Relaxed structures from a DFT study of these cases:
- Au on Si's site with added H near the interface of SiO2 on Si(001)
- Au on Si's site near the interface of SiO2 on Si(001)

They can include metastable forms and reference structures, such as a clean host or a free molecule. Learned potentials proposed many of the starting structures, and made any amorphous part.

A periodic cell (AuH7O86Si165, charge +1, net moment 1 μB), relaxed in HSE06:
259
Lattice="12.1738 0 0 0 12.1738 0 -0.3008 0.1299 29.8115" pbc="T T T"
O 0.979 8.326 0.035
O 5.988 6.077 0.133
Si 9.379 11.256 0.127
O 3.83 1.371 0.253
Si 2.473 8.95 0.418
O 10.437 10.104 0.508
Si 2.277 0.919 0.561
Si 4.499 5.555 0.647
Si 7.137 10.565 0.648
Si 5.308 1.911 0.716
Si 7.476 6.62 0.691
Si 11.737 7.679 0.651
Si 11.918 3.908 0.761
Si 9.572 3.289 0.92
O 9.88 0.315 1.027
Si 2.335 10.978 1.698
Si 3.531 7.34 1.836
Si 6.128 0.071 1.942
Si 10.92 9.432 1.941
Si 1.129 2.431 1.966
Si 12.113 5.87 2.002
Si 7.217 8.59 1.951
Si 4.835 3.735 2.075
Si 8.426 4.97 2.057
Si 9.67 1.396 2.235
Si 0.529 10.411 3.177
Si 4.185 11.554 3.154
Si 2.933 3.14 3.321
Si 1.779 6.638 3.27
Si 5.336 8.008 3.251
Si 9.051 9.091 3.345
Si 7.815 0.685 3.447
Si 6.653 4.281 3.42
Si 10.26 5.556 3.4
Si 11.596 1.776 3.456
Si 1.137 8.545 4.55
Si 3.557 1.218 4.56
Si 6.002 6.176 4.647
Si 4.76 9.802 4.636
Si 10.889 3.673 4.691
Si 2.376 4.913 4.728
Si 8.45 10.96 4.679
Si -0.041 12.102 4.728
Si 7.214 2.478 4.795
Si 9.662 7.343 4.771
Si 1.79 0.605 6.009
Si 5.339 1.827 6.02
Si 0.529 4.3 6.043
Si 4.214 5.521 6.042
Si 11.533 7.971 6.022
Si 2.939 9.151 5.976
Si 6.599 10.371 6.014
Si 10.268 11.556 6.05
Si 9.082 3.064 6.073
Si 7.809 6.733 6.062
Si 9.676 1.226 7.401
Si 1.147 2.445 7.355
Si 4.787 3.666 7.378
Si 8.445 4.893 7.399
Si -0.067 6.131 7.382
Si 3.576 7.346 7.374
Si 7.205 8.559 7.403
Si 10.883 9.756 7.415
Si 2.365 10.966 7.372
Si 5.99 12.194 7.384
Si 7.827 0.641 8.734
Si 11.505 1.855 8.739
Si 2.961 3.053 8.721
Si 6.625 4.252 8.738
Si 10.28 5.52 8.741
Si 1.759 6.714 8.734
Si 0.533 10.408 8.741
Si 4.17 11.569 8.745
Si 5.394 7.93 8.763
Si 9.039 9.155 8.759
Si 1.123 8.552 10.05
Si -0.073 0.054 10.117
Si 3.559 1.234 10.093
Si 7.248 2.46 10.12
Si 10.905 3.695 10.097
Si 2.382 4.874 10.077
Si 6.025 6.075 10.095
Si 9.613 7.304 10.105
Si 4.784 9.755 10.108
Si 8.428 10.998 10.096
Si 5.397 1.833 11.434
Si 4.215 5.423 11.448
Si 11.462 7.969 11.398
Si 2.926 9.12 11.424
Si 10.245 11.644 11.445
Si 1.742 0.65 11.492
Si 9.086 3.115 11.473
Si 0.595 4.264 11.465
Si 7.82 6.673 11.512
Si 6.599 10.389 11.457
Si -0.04 6.143 12.689
Si 3.563 7.254 12.72
Si 10.773 9.767 12.739
Si 9.684 1.307 12.829
Si 4.84 3.621 12.844
Si 7.145 8.533 12.778
Si 2.307 10.929 12.775
Si 5.982 12.214 12.815
Si 1.194 2.476 12.914
Si 8.499 4.885 12.927
Si 7.808 0.764 14.138
Si 8.946 9.2 14.114
Si 0.422 10.339 14.066
Si 4.122 11.539 14.115
Si 11.495 1.904 14.238
Si 10.439 5.58 14.224
Au 1.804 6.754 14.243
Si 5.312 7.938 14.166
Si 3.077 3.013 14.291
Si 6.612 4.222 14.28
Si 8.328 11.08 15.401
Si 5.985 6.151 15.48
H 0.575 7.229 15.517
Si 9.737 7.467 15.467
Si 4.733 9.765 15.527
Si -0.146 12.129 15.46
Si 3.589 1.083 15.615
Si 10.955 3.741 15.646
Si 2.604 4.855 15.664
Si 7.154 2.387 15.751
Si 0.84 8.766 15.771
Si 7.947 6.608 16.637
Si 1.768 0.11 16.806
Si 6.409 10.92 16.751
Si 10.166 11.512 16.762
Si 8.899 3.571 16.879
Si 2.828 9.359 16.859
Si 5.523 1.037 16.999
Si 0.7 4.38 16.961
O 8.297 5.079 17.091
Si 4.389 5.543 17.073
Si 11.074 8.633 17.079
O 2.344 10.842 17.343
O 10.456 10.069 17.499
O 0.368 5.835 17.613
H 9.901 0.362 17.804
H 4.929 4.345 17.782
O 7.83 7.634 17.894
O 6.872 10.16 18.136
O 1.248 0.822 18.167
O 1.074 3.411 18.219
O 3.076 8.387 18.152
O 9.219 3.12 18.415
O 11.254 7.874 18.498
Si 4.168 7.291 18.679
Si 7.03 8.693 18.809
Si 11.675 6.365 18.872
Si 1.59 2.124 19.049
O 10.354 5.464 18.987
O 5.54 8.096 18.972
Si 4.599 1.323 19.219
O 3.202 2.188 19.23
Si 9.661 4.145 19.602
O 4.297 12.008 19.816
O 3.73 6.715 20.148
O 5.636 2.097 20.187
O 0.399 6.329 20.187
O 7.848 8.847 20.182
O 0.788 1.985 20.443
O 8.397 4.63 20.446
O 10.762 3.403 20.477
H 2.122 10.995 20.634
O 6.081 5.732 20.81
O 10.596 0.873 21.14
O 8.007 1.466 21.096
H 2.42 7.943 21.102
O 8.726 11.151 21.138
Si 3.455 11.386 21.087
Si 11.539 2.197 21.185
Si 4.715 6.354 21.411
Si 6.553 2.014 21.519
Si 7.268 4.916 21.54
Si 8.13 9.703 21.529
Si 9.121 0.441 21.667
Si 0.539 6.954 21.67
O 1.7 8.068 21.725
O 4.215 10.105 21.709
O 6.712 3.508 22.109
O 11.323 7.65 22.07
O 3.351 0.359 22.224
O 5.053 7.701 22.216
O 4.014 5.231 22.325
O 6.727 9.807 22.306
O 9.199 9.023 22.502
O 5.862 1.069 22.645
O 0.813 5.694 22.64
Si 5.244 9.257 22.607
O 11.777 2.66 22.711
O 7.773 5.812 22.785
Si 4.342 1.137 23.229
O 3.91 2.684 23.187
O 9.975 4.574 23.211
Si 10.385 8.235 23.23
O 9.049 0.535 23.279
Si 3.887 4.231 23.592
Si 11.01 3.515 23.852
Si 8.957 5.642 23.875
O 9.724 7.038 24.102
Si 1.093 5.313 24.175
O 11.271 9.148 24.233
O 5.01 9.422 24.205
O 2.467 4.504 24.291
O 11.312 0.245 24.483
Si 9.863 0.938 24.606
O 4.251 0.454 24.7
O -0.076 4.33 24.722
O 5.053 4.522 24.678
O 10.114 2.524 24.753
O 1.159 6.667 25.032
O 1.707 11.996 24.982
O 4.816 7.055 25.163
O 8.406 5.106 25.285
Si 5.446 8.508 25.474
O 7.069 8.499 25.635
Si 0.233 12.154 25.626
Si 11.186 9.372 25.844
Si 3.094 12.278 25.779
O 9.075 0.452 25.905
Si 4.956 5.614 25.869
O 9.599 9.415 26.125
O -0.237 10.743 26.304
Si 1.134 7.372 26.481
O 2.272 8.52 26.52
O 0.329 1.305 26.594
O 11.88 8.13 26.634
Si 8.084 9.266 26.644
O 3.312 11.007 26.745
O 2.921 1.393 26.751
Si 7.762 5.069 26.757
O 3.692 5.228 26.776
O 6.292 5.73 26.755
O 7.478 10.755 26.837
O 4.822 8.985 26.893
O 7.473 3.552 27.209
Si 8.298 12.099 27.197
Si 3.327 9.482 27.269
Si 1.57 1.924 27.476
O 1.761 3.544 27.638
O 1.402 6.2 27.587
O 7.295 1.038 27.776
Si 2.491 5.001 27.818
O 8.735 5.878 27.774
O 8.178 8.473 28.047
Si 7.3 2.515 28.423
O 9.339 11.732 28.377
Si 8.747 7.151 28.804
O 1.29 1.214 28.907
O 3.021 9.387 28.859
H -0.159 4.273 29.163
H 6.043 10.477 29.223
O 5.908 2.593 29.264
O 3.174 5.167 29.282
O 10.272 7.418 29.348
O 8.565 2.811 29.376

A periodic cell (AuH7O86Si165), relaxed in HSE06:
259
Lattice="12.1738 0 0 0 12.1738 0 -0.3008 0.1299 29.8115" pbc="T T T"
O 0.971 8.33 0.032
O 5.981 6.083 0.128
Si 9.37 11.26 0.13
O 3.82 1.379 0.245
Si 2.465 8.954 0.418
O 10.431 10.111 0.509
Si 2.269 0.925 0.561
Si 4.493 5.561 0.648
Si 7.129 10.57 0.649
Si 5.299 1.918 0.713
Si 7.467 6.625 0.692
Si 11.73 7.684 0.653
Si 11.91 3.915 0.76
Si 9.565 3.297 0.921
O 9.872 0.326 1.019
Si 2.326 10.984 1.696
Si 3.523 7.345 1.836
Si 6.119 0.078 1.94
Si 10.913 9.437 1.943
Si 1.122 2.438 1.964
Si 12.105 5.875 2.004
Si 7.209 8.595 1.951
Si 4.829 3.74 2.074
Si 8.419 4.977 2.057
Si 9.663 1.403 2.233
Si 0.522 10.417 3.178
Si 4.176 11.562 3.152
Si 2.926 3.149 3.32
Si 1.772 6.645 3.271
Si 5.328 8.014 3.252
Si 9.043 9.096 3.346
Si 7.806 0.691 3.444
Si 6.646 4.288 3.42
Si 10.252 5.562 3.403
Si 11.588 1.782 3.454
Si 3.55 1.226 4.558
Si 5.994 6.182 4.647
Si 1.13 8.551 4.552
Si 4.748 9.81 4.633
Si 10.881 3.678 4.693
Si 2.369 4.92 4.729
Si 8.439 10.965 4.676
Si 12.124 12.11 4.726
Si 7.207 2.484 4.793
Si 9.654 7.349 4.774
Si 1.783 0.615 6.006
Si 5.333 1.837 6.017
Si 0.522 4.307 6.045
Si 4.207 5.529 6.044
Si 11.525 7.978 6.025
Si 2.932 9.159 5.979
Si 6.585 10.38 6.01
Si 10.257 11.563 6.045
Si 9.072 3.07 6.074
Si 7.8 6.739 6.064
Si 5.983 0.032 7.381
Si 9.667 1.23 7.401
Si 1.14 2.451 7.356
Si 4.78 3.672 7.379
Si 8.437 4.898 7.402
Si -0.075 6.137 7.385
Si 3.568 7.353 7.378
Si 7.188 8.57 7.397
Si 10.873 9.768 7.412
Si 2.36 10.979 7.369
Si 7.818 0.648 8.739
Si 11.496 1.861 8.736
Si 2.954 3.061 8.721
Si 6.616 4.258 8.743
Si 10.269 5.525 8.742
Si 1.751 6.721 8.737
Si 9.02 9.165 8.746
Si 0.526 10.425 8.734
Si 4.167 11.581 8.743
Si 5.386 7.935 8.768
Si 1.106 8.57 10.037
Si -0.075 0.068 10.121
Si 3.553 1.244 10.096
Si 7.241 2.467 10.128
Si 10.907 3.697 10.096
Si 2.372 4.876 10.081
Si 6.011 6.077 10.107
Si 9.594 7.322 10.089
Si 4.773 9.767 10.104
Si 8.42 11.002 10.098
Si 5.388 1.844 11.443
Si 11.43 7.985 11.366
Si 2.913 9.133 11.407
Si 10.241 11.653 11.445
Si 1.739 0.673 11.504
Si 9.087 3.123 11.473
Si 0.577 4.288 11.466
Si 4.196 5.435 11.461
Si 7.816 6.676 11.51
Si 6.591 10.385 11.459
Si 0.028 6.225 12.657
Si 3.499 7.276 12.709
Si 10.77 9.775 12.732
Si 9.69 1.318 12.83
Si 7.123 8.523 12.787
Si 2.298 10.935 12.767
Si 5.979 12.214 12.813
Si 1.209 2.508 12.93
Si 4.828 3.626 12.864
Si 8.529 4.899 12.932
Si 7.811 0.763 14.133
Si 8.943 9.197 14.102
Si 0.42 10.34 14.07
Si 4.129 11.5 14.108
Si 11.506 1.916 14.242
Si 10.495 5.612 14.197
Au 1.866 6.411 14.206
Si 5.275 7.906 14.159
Si 3.096 2.985 14.347
Si 6.627 4.225 14.271
H 0.628 7.296 15.391
Si 8.33 11.075 15.391
Si 5.981 6.135 15.487
Si 9.752 7.474 15.459
Si 4.733 9.736 15.526
Si -0.141 12.133 15.457
Si 3.599 1.037 15.598
Si 10.997 3.77 15.638
Si 7.169 2.39 15.746
Si 2.696 4.795 15.779
Si 0.835 8.766 15.759
Si 7.956 6.61 16.614
Si 6.411 10.908 16.741
Si 1.781 0.085 16.807
Si 2.817 9.336 16.847
Si 10.167 11.51 16.755
Si 8.93 3.584 16.858
Si 5.53 1.026 16.985
Si 0.753 4.354 16.993
O 8.318 5.087 17.084
Si 11.086 8.646 17.071
Si 4.475 5.473 17.153
O 2.348 10.819 17.36
O 10.45 10.074 17.51
O 0.392 5.82 17.62
H 9.892 0.365 17.791
H 5.139 4.387 17.933
O 7.822 7.626 17.884
O 3.086 8.352 18.133
O 6.882 10.157 18.133
O 1.262 0.807 18.168
O 1.007 3.396 18.299
O 9.244 3.126 18.399
O 11.263 7.871 18.487
Si 4.187 7.276 18.674
Si 7.035 8.689 18.799
Si 11.694 6.365 18.861
O 10.373 5.467 19.009
O 5.543 8.107 18.996
Si 1.582 2.102 19.066
Si 4.599 1.321 19.202
O 3.198 2.18 19.238
Si 9.681 4.138 19.594
O 4.306 12.008 19.817
O 5.632 2.096 20.182
O 0.414 6.344 20.185
O 3.736 6.722 20.156
O 7.858 8.84 20.175
O 8.412 4.611 20.447
O 0.794 1.929 20.471
O 10.768 3.381 20.479
H 2.129 10.986 20.627
O 6.093 5.732 20.809
O 8.002 1.458 21.096
H 2.432 7.935 21.1
O 8.722 11.145 21.144
Si 3.461 11.382 21.078
O 10.591 0.858 21.156
Si 11.543 2.177 21.189
Si 4.724 6.353 21.406
Si 6.547 2.013 21.511
Si 7.278 4.908 21.53
Si 8.132 9.693 21.52
Si 9.113 0.436 21.67
Si 0.551 6.955 21.667
O 1.727 8.053 21.743
O 4.221 10.102 21.708
O 6.712 3.506 22.105
O 11.34 7.661 22.075
O 3.349 0.349 22.224
O 5.063 7.692 22.227
O 4.027 5.226 22.322
O 6.733 9.797 22.306
O 9.201 9.016 22.499
O 5.858 1.072 22.643
O 0.804 5.689 22.639
Si 5.248 9.252 22.603
O 11.778 2.648 22.717
O 7.783 5.804 22.78
Si 4.337 1.133 23.224
O 3.903 2.681 23.191
O 9.983 4.571 23.215
Si 10.391 8.235 23.227
O 9.036 0.533 23.284
Si 3.89 4.23 23.587
Si 11.015 3.507 23.853
Si 8.963 5.64 23.871
O 9.733 7.035 24.099
Si 1.091 5.311 24.171
O 11.267 9.153 24.237
O 5.009 9.423 24.202
O 2.472 4.513 24.288
O 11.303 0.239 24.484
Si 9.855 0.937 24.606
O 4.246 0.453 24.697
O -0.069 4.319 24.724
O 5.053 4.518 24.68
O 10.113 2.522 24.756
O 1.149 6.666 25.03
O 1.7 11.996 24.98
O 4.812 7.054 25.163
O 8.409 5.11 25.284
Si 5.442 8.508 25.471
O 7.064 8.5 25.635
Si 0.226 12.154 25.626
Si 11.18 9.373 25.846
Si 3.089 12.277 25.774
O 9.069 0.455 25.909
Si 4.954 5.612 25.867
O 9.594 9.417 26.128
O -0.241 10.744 26.308
Si 1.129 7.371 26.478
O 2.267 8.519 26.514
O 0.323 1.307 26.591
O 11.876 8.13 26.634
Si 8.078 9.268 26.645
O 2.915 1.392 26.747
O 3.306 11.006 26.741
Si 7.761 5.072 26.755
O 3.691 5.227 26.776
O 6.29 5.731 26.752
O 7.47 10.758 26.833
O 4.816 8.986 26.889
O 7.471 3.554 27.205
Si 8.291 12.101 27.198
Si 3.321 9.482 27.266
Si 1.565 1.925 27.475
O 1.758 3.545 27.634
O 1.399 6.2 27.583
O 7.288 1.042 27.776
Si 2.489 5.001 27.817
O 8.73 5.882 27.774
O 8.169 8.475 28.047
Si 7.293 2.52 28.422
O 9.331 11.731 28.377
Si 8.74 7.155 28.807
O 1.282 1.215 28.904
O 3.012 9.387 28.854
H -0.168 4.282 29.162
H 6.041 10.482 29.22
O 5.899 2.599 29.257
O 3.169 5.17 29.279
O 10.265 7.425 29.347
O 8.557 2.818 29.375

A periodic cell (AuH7O86Si165, charge -1, net moment 1 μB), relaxed in HSE06:
259
Lattice="12.1738 0 0 0 12.1738 0 -0.3008 0.1299 29.8115" pbc="T T T"
O 0.971 8.324 0.026
O 5.982 6.074 0.123
Si 9.37 11.254 0.13
O 3.822 1.373 0.237
Si 2.465 8.947 0.417
O 10.436 10.11 0.509
Si 2.271 0.918 0.562
Si 4.494 5.554 0.647
Si 5.3 1.911 0.714
Si 7.467 6.619 0.693
Si 11.73 7.679 0.653
Si 7.13 10.563 0.652
Si 11.913 3.908 0.761
Si 9.567 3.293 0.923
O 9.869 0.328 1.009
Si 2.329 10.977 1.696
Si 3.525 7.338 1.835
Si 6.12 0.072 1.941
Si 10.917 9.432 1.944
Si 1.125 2.431 1.964
Si 12.107 5.87 2.002
Si 7.21 8.587 1.951
Si 4.829 3.734 2.074
Si 8.421 4.973 2.057
Si 9.664 1.397 2.233
Si 0.525 10.41 3.181
Si 4.177 11.555 3.155
Si 2.928 3.141 3.322
Si 1.773 6.638 3.272
Si 5.329 8.007 3.253
Si 9.046 9.087 3.344
Si 7.81 0.685 3.445
Si 6.647 4.283 3.418
Si 10.255 5.556 3.403
Si 11.591 1.774 3.453
Si 3.551 1.219 4.563
Si 5.995 6.175 4.649
Si 1.133 8.544 4.556
Si 4.75 9.803 4.636
Si 10.886 3.671 4.693
Si 2.372 4.914 4.731
Si 8.443 10.955 4.674
Si -0.045 12.104 4.73
Si 7.21 2.48 4.792
Si 9.658 7.342 4.775
Si 1.786 0.608 6.015
Si 5.336 1.836 6.018
Si 0.525 4.3 6.048
Si 4.208 5.525 6.048
Si 11.529 7.968 6.029
Si 2.934 9.151 5.983
Si 6.59 10.372 6.01
Si 10.26 11.549 6.045
Si 9.075 3.064 6.073
Si 7.802 6.732 6.064
Si 9.669 1.218 7.393
Si 1.145 2.447 7.364
Si 4.78 3.668 7.386
Si 8.441 4.892 7.403
Si -0.07 6.128 7.391
Si 3.569 7.347 7.385
Si 7.192 8.562 7.398
Si 10.88 9.757 7.418
Si 2.362 10.969 7.378
Si 5.988 12.203 7.376
Si 7.822 0.642 8.736
Si 11.492 1.845 8.73
Si 2.954 3.071 8.737
Si 6.619 4.258 8.745
Si 10.272 5.515 8.745
Si 1.754 6.714 8.748
Si 9.026 9.15 8.749
Si 4.177 11.581 8.739
Si 5.39 7.931 8.769
Si 0.534 10.401 8.75
Si -0.069 0.057 10.118
Si 3.555 1.241 10.094
Si 7.239 2.46 10.125
Si 10.903 3.676 10.09
Si 2.369 4.881 10.11
Si 6.004 6.072 10.111
Si 9.609 7.313 10.098
Si 1.118 8.551 10.068
Si 4.784 9.772 10.099
Si 8.431 10.996 10.092
Si 5.384 1.847 11.444
Si 11.446 7.935 11.392
Si 2.951 9.123 11.411
Si 10.253 11.637 11.445
Si 1.743 0.665 11.502
Si 9.077 3.116 11.472
Si 0.551 4.275 11.465
Si 4.19 5.474 11.485
Si 7.818 6.67 11.501
Si 6.609 10.383 11.452
Si -0.009 6.159 12.709
Si 10.809 9.76 12.727
Si 9.69 1.307 12.824
Si 3.534 7.316 12.768
Si 7.179 8.534 12.783
Si 2.322 10.93 12.754
Si 5.988 12.212 12.806
Si 1.198 2.498 12.92
Si 4.797 3.631 12.856
Si 8.48 4.883 12.935
Si 7.815 0.759 14.131
Si 5.343 7.929 14.127
Si 8.987 9.2 14.098
Si 0.455 10.33 14.061
Si 4.144 11.493 14.102
Si 11.503 1.903 14.236
Si 10.433 5.57 14.167
Au 1.871 6.38 14.174
Si 3.075 2.98 14.337
Si 6.589 4.216 14.261
H 0.683 7.283 15.38
Si 9.758 7.453 15.448
Si 8.343 11.072 15.388
Si -0.124 12.119 15.441
Si 5.982 6.143 15.473
Si 4.754 9.726 15.515
Si 3.605 1.036 15.58
Si 10.99 3.76 15.623
Si 7.163 2.393 15.736
Si 0.868 8.753 15.747
Si 2.663 4.783 15.764
Si 7.958 6.601 16.601
Si 6.418 10.902 16.733
Si 10.189 11.494 16.743
Si 1.796 0.082 16.794
Si 8.933 3.576 16.846
Si 2.83 9.342 16.836
Si 5.533 1.022 16.971
Si 0.752 4.33 16.981
Si 11.108 8.626 17.043
O 8.33 5.082 17.085
Si 4.457 5.473 17.12
O 2.393 10.834 17.361
O 10.462 10.052 17.49
O 0.386 5.796 17.615
H 9.927 0.342 17.79
H 5.149 4.414 17.917
O 7.823 7.613 17.88
O 3.098 8.366 18.135
O 6.883 10.149 18.131
O 1.266 0.797 18.158
O 0.973 3.384 18.313
O 9.241 3.118 18.395
O 11.275 7.861 18.473
Si 4.189 7.269 18.651
Si 11.695 6.355 18.846
Si 7.035 8.677 18.787
O 10.37 5.465 19.024
O 5.547 8.092 19.002
Si 1.573 2.092 19.056
Si 4.596 1.323 19.184
O 3.189 2.175 19.239
Si 9.678 4.129 19.585
O 4.313 12.012 19.818
O 3.734 6.713 20.14
O 5.624 2.098 20.177
O 0.413 6.335 20.177
O 7.858 8.829 20.169
O 8.411 4.596 20.45
O 0.789 1.906 20.468
O 10.759 3.368 20.48
H 2.133 10.979 20.615
O 6.093 5.726 20.809
O 7.994 1.451 21.097
H 2.428 7.922 21.075
O 8.714 11.137 21.146
Si 3.463 11.38 21.066
O 10.585 0.846 21.16
Si 11.539 2.164 21.18
Si 4.718 6.347 21.389
Si 6.539 2.009 21.501
Si 7.276 4.899 21.526
Si 8.129 9.679 21.511
Si 9.105 0.428 21.667
Si 0.553 6.945 21.653
O 1.737 8.035 21.735
O 4.223 10.102 21.704
O 6.706 3.499 22.106
O 11.348 7.656 22.073
O 3.34 0.339 22.222
O 5.052 7.683 22.222
O 4.023 5.219 22.311
O 6.734 9.778 22.307
O 9.203 9.008 22.492
O 5.85 1.067 22.637
O 0.801 5.681 22.633
Si 5.244 9.241 22.593
O 11.777 2.636 22.711
O 7.781 5.794 22.779
Si 4.33 1.126 23.215
O 3.895 2.674 23.189
O 9.985 4.563 23.212
Si 10.392 8.227 23.219
O 9.029 0.526 23.284
Si 3.888 4.225 23.575
Si 11.017 3.498 23.844
Si 8.964 5.631 23.866
O 9.734 7.027 24.092
Si 1.09 5.304 24.163
O 11.264 9.147 24.233
O 5.005 9.414 24.195
O 2.474 4.512 24.283
O 11.3 0.231 24.482
Si 9.853 0.931 24.601
O 4.242 0.447 24.692
O -0.067 4.309 24.718
O 5.053 4.512 24.669
O 10.115 2.515 24.752
O 1.145 6.659 25.024
O 1.696 11.988 24.976
O 4.809 7.047 25.159
O 8.414 5.103 25.282
Si 5.439 8.502 25.463
O 7.061 8.494 25.632
Si 0.223 12.147 25.623
Si 11.178 9.365 25.841
Si 3.086 12.27 25.768
O 9.071 0.45 25.908
Si 4.954 5.604 25.859
O 9.592 9.409 26.125
O -0.243 10.736 26.305
Si 1.128 7.363 26.472
O 2.265 8.511 26.507
O 0.323 1.299 26.589
O 11.875 8.122 26.63
Si 8.075 9.262 26.642
O 2.913 1.384 26.742
O 6.291 5.723 26.742
O 3.303 10.998 26.734
Si 7.763 5.066 26.751
O 3.693 5.216 26.77
O 7.47 10.753 26.827
O 4.814 8.979 26.883
O 7.472 3.549 27.203
Si 8.292 12.095 27.197
Si 3.319 9.474 27.262
Si 1.566 1.916 27.474
O 1.76 3.536 27.63
O 1.401 6.191 27.575
O 7.292 1.038 27.773
Si 2.491 4.993 27.814
O 8.729 5.88 27.77
O 8.166 8.469 28.043
Si 7.296 2.515 28.423
O 9.33 11.719 28.374
Si 8.738 7.15 28.808
O 3.01 9.379 28.848
O 1.285 1.206 28.901
H -0.169 4.273 29.161
H 6.047 10.478 29.218
O 5.9 2.592 29.254
O 3.172 5.164 29.274
O 10.264 7.423 29.342
O 8.561 2.815 29.372
